DFT results

## 2H-tungsten(IV) selenide, pair made of selenium-site chlorine and selenium-site oxygen, 2H polytype, at the measured lattice, charge 0, Cs symmetry, local vibrational mode: the 4th highest of 4, in a phonon gap
r2SCAN results
remark: its lab check passed, but had no case like this
isotope shift of the harmonic wavenumber (³⁷Cl in place of ³⁵Cl at the defect's Cl): -1.3 cm-1

## unmodified iridium (111), ordered monolayer of the thiol C6H5F9S (R-SH → RS* + ½ H2, R = 1H,1H,2H,2H-perfluorohexyl), grafting density 2.62 molecules/nm², 1 per simulation cell
rev-vdW-DF2 results
number of gauche bonds in the tails: 0 per cell
mean number of bonds to the surface: 3 per molecule
mean bond length from the molecule's S to the surface's Ir: 2.56 Å

## the gas-phase ligand exchange BBr3 + BCl3 → BBr2Cl + BBrCl2
ωB97X-D3(BJ) results
reaction entropy at 298 K and 1 bar: 18.5 J/(mol K)
zero-point contribution to the reaction enthalpy: 0.1 kJ/mol

## Ni2Al3 (P-3m1, #164), vacancy-mediated gallium diffusion, Al-site species + V_Al pair, chemical-potential range cut off by elemental precipitation or spontaneous vacancies, stability against other compounds not imposed
PBEsol on r2SCAN geometries results
remark: the same calculation in r2SCAN missed its lab check; an upper bound; diffusion in real samples may be far faster
activation energy of diffusion with equilibrium vacancies (Ni-rich): 2.67 eV
activation energy of diffusion with equilibrium vacancies (Al-rich): 3.71 eV